Ru2C (Pnnm, No. 58), at the lattice parameters of Co2C | MACE-MPA-0 (machine-learned potential) | minimum optical phonon frequency ω_min at the Γ point (imaginary modes negative) 178.6 cm^-1